Simulation summary

harmonic transition-state theory on r2SCAN+rVV10//rev-vdW-DF2 run on reaction RuCp2* → Ru(cyclo[CCHCHCHCH])(Cp)* + H* on Ru(0001) precovered with 5.0 O per nm², A = 1.59 nm² (remark: the same calculation in rev-vdW-DF2 missed its lab check on clean surfaces' barriers; may be too fast, as any rise to the separated fragments isn't counted) finished: lg(k_fwd/s⁻¹) at 200 °C = 10.7, lg(k_fwd/s⁻¹) at 300 °C = 11.0, lg(k_fwd/s⁻¹) at 400 °C = 11.3